[DFT-PBEsol] CoPd in P3m1, -0.75% uniaxial strain along [1-100]: ⟨ε⊥⟩ = 0.227 %
[DFT-PBE] ordered Sn0.25Si0.25Ge0.5 in P-4m2, uniaxial [001] strain of +1.2%: ⟨ε⊥⟩ = -0.310 %
[DFT-PBEsol] hexagonal Gd2O3, uniaxial [11-20] strain of -2%: ⟨ε⊥⟩ = 0.917 %
[DFT-r2SCAN] LaYAl2O6 in R32, uniaxial [0001] strain of -2%: ⟨ε⊥⟩ = 0.376 %